DFT results

zirconium oxide ZrO2 in Pca21, no. 29, (100) surface, 5.3 Å thick film; PBE (remark: doubtful: a label or description may not fit the structure that was computed); conduction band minimum below the vacuum level: 3.33 eV [experimental value: ZrO2 (phase not stated): electron affinity 2.5 eV]
InSbTe3 in R3m, no. 160, 2D sheet, 1L; vdW-DF2 (remark: doubtful); conduction band minimum below the vacuum level: 5.09 eV
ordered GaTe0.5Se0.5 in P3m1, no. 156, 2D sheet, 4 layers thick; r2SCAN+D3(BJ) (remark: doubtful); conduction band minimum below the vacuum level: 5.02 eV
indium selenide InSe, 2D sheet; PBEsol; conduction band minimum below the vacuum level: 4.36 eV
gallium aluminum oxide GaAlO3, (100)-oriented slab, around 12 Å in thickness, indices relative to the ordered structure's axes, outermost Al exchanged for In; PBE; conduction band minimum below the vacuum level: 4.13 eV
InGaNAs(11-20) slab in R3m, no. 160, 3.6 Å thick film; PBEsol; conduction band minimum below the vacuum level: 3.58 eV
diamond-cubic Ge(001) slab in Fd-3m, no. 227, 4.3 Å film with H-terminated surfaces; PBEsol; conduction band minimum below the vacuum level: 3.25 eV
Sb2S3 in C2/m, no. 12, 2D sheet, 2 layers thick; HSE06@PBE; conduction band minimum below the vacuum level: 4.57 eV
CaV2O6 in C2/m, (110) surface, 3.5 Å film; PBE; conduction band minimum below the vacuum level: 4.42 eV
yttrium scandium aluminum nitride YScAlN3 in C2/m, no. 12, (100) surface, 9.6 Å thick film; LDA; conduction band minimum below the vacuum level: 2.66 eV
anhydrite (CaSO4), (100) surface, 7.0 Å thick film; PBEsol; conduction band minimum below the vacuum level: 1.76 eV
ordered In0.5Ga0.5As0.5Sb0.5(010) slab in Pmm2, no. 25, 11.0 Å thick film; HSEsol; conduction band minimum below the vacuum level: 4.12 eV
GaAlN2 in R3m, (11-20) surface, 7.8 Å film; HSE06@PBE; conduction band minimum below the vacuum level: 3.31 eV
InTe in C2/m, (010) surface, 4.4 Å film; HSE06; conduction band minimum below the vacuum level: 4.14 eV
GaAlP2 in P3m1, (11-20) surface, 3.9 Å film; HSE06@PBE; conduction band minimum below the vacuum level: 3.48 eV
cadmium nickel bromide CdNi2Br6 in C2/m, no. 12, 2D sheet, 2 layers thick; rev-vdW-DF2; conduction band minimum below the vacuum level: 5.54 eV
YAl4N5 in C2/m, (100) surface, 13.0 Å film; HSE06; conduction band minimum below the vacuum level: 4.75 eV
ordered In0.5Ga0.5P(11-20) slab in P3m1, no. 156, 4.0 Å thick film; PBE; conduction band minimum below the vacuum level: 3.73 eV
rutile TiO2(110) slab in P42/mnm, no. 136, 6.4 Å thick film; r2SCAN+rVV10; conduction band minimum below the vacuum level: 5.02 eV [experimental value: TiO2 (rutile, P42/mnm): electron affinity 4 eV]
PbZnSSe in P3m1, (11-20) surface, 3.9 Å film; HSE06 (remark: doubtful: the cells may differ in a second way, such as a distortion that only some of them made, so their differences needn't come from the stated change); conduction band minimum below the vacuum level: 2.28 eV
indium gallium selenide InGa5Se6 in Cm, no. 8, 2D sheet, 1L; HSE06@PBE (remark: doubtful); conduction band minimum below the vacuum level: 3.52 eV
indium nitride InN, (110)-oriented slab, ~11 Å thick, outermost In replaced by B; PBE; conduction band minimum below the vacuum level: 5.82 eV
Ga2AlAs3 in Imm2, (010) surface, 18.3 Å film; PBE; conduction band minimum below the vacuum level: 4.12 eV
ordered ZnS0.4Se0.4Te0.2(100) slab in I-4m2, no. 119, 8.1 Å thick film; PBE; conduction band minimum below the vacuum level: 3.78 eV
ordered As2S1.5Se1.5, 2D sheet; PBE (remark: doubtful); conduction band minimum below the vacuum level: 4.38 eV
hafnium oxide HfO2 in Pbca, no. 61, (001) surface, 15.3 Å thick film; LDA; conduction band minimum below the vacuum level: 4.06 eV [experimental value: HfO2 (phase not stated): electron affinity 2.7 eV]
ordered InTe0.5Se0.5 in R3m, no. 160, 2D sheet, 1L; PW91 (remark: doubtful); conduction band minimum below the vacuum level: 4.24 eV
lithium rhenium chloride Li2ReCl6 in R-3, no. 148, 2D sheet, 2 layers thick; LDA; conduction band minimum below the vacuum level: 5.71 eV
tetragonal BaO2(110) slab in I4/mmm, no. 139, 13.3 Å thick film; HSE06@PBE (remark: doubtful: the cell, or its vacuum, may be too small for this result); conduction band minimum below the vacuum level: 0.70 eV
scandium aluminum oxide ScAlO3 in R3c, no. 161, (11-20) surface, 10.1 Å thick film; PBEsol; conduction band minimum below the vacuum level: 2.79 eV
lead cadmium telluride PbCdTe2 in R-3m, no. 166, (11-20) surface, 4.5 Å thick film; PBE; conduction band minimum below the vacuum level: 3.88 eV
Ga4N3Cl3 in Cm, no. 8, 2D sheet, 2 layers thick; LDA (remark: doubtful); conduction band minimum below the vacuum level: 5.56 eV